Within PET-MAD-S 1.6 (machine-learned potential), MgIn2Se4 (I-42m) (+1.6% biaxial strain in the (110) plane, other dimensions held) is found to have a frequency of the lowest Γ-point optical mode (negative values denote imaginary frequencies) of 65.55 1/cm.
Within r2SCAN meta-GGA, In4Al2N5As (P3m1) is found to have an average DOS within approximately ±0.4 eV of the Fermi level of 0.050 states/eV per atom.
AgGa3As2Se2 (P-4m2) (+1.2% biaxial strain in the (110) plane) was studied in DFT (PBEsol), where its mean atomic volume equals 23.8 Å^3/atom.
Within G0W0+BSE, H4GeNCl3 (R3) (at 1 gigapascals) is found to have an index of refraction at 589 nm (excitons included) of 2.009.
Li2Ca2SbBi (P-6m2) was studied in rVV10, where its ΔE_f equals -0.85 eV per atom.
Rh2CuAl (P4/mmm) was studied in r²SCAN+SOC, where its ΔE_f equals -0.56 eV per atom.
WH (P6_3/mmc) ((0001) in-plane biaxial strain of -4.5%) was studied in MACE-MPA-0 (machine-learned potential), where its frequency of the lowest Γ-point optical mode (negative values denote imaginary frequencies) equals 107.0 1/cm.
TiNbGa6 (P4/mmm) was studied in HSE06 hybrid DFT, where its frequency of the lowest Γ-point optical mode (negative values denote imaginary frequencies) equals 91.70 1/cm.
Within PET-OMAD-S (machine-learned potential), InAlGa2As2Sb2 (Pm) is found to have a mean atomic volume of 27.0 Å^3/atom.
LaInSi2 (P-3m1) was studied in PET-MAD-S 1.6 (machine-learned potential) (remark: without LO-TO splitting), where its highest Γ-point phonon frequency equals 299 1/cm.
RbScGeCl6 (P312) was studied in r²SCAN+D3(BJ), where its ΔE_f equals -1.95 eV per atom.
monoclinic SiAs (at 6 gigapascals) was studied in HSE06+D3(BJ), where its frequency of the lowest Γ-point optical mode (negative values denote imaginary frequencies) equals 68.93 1/cm.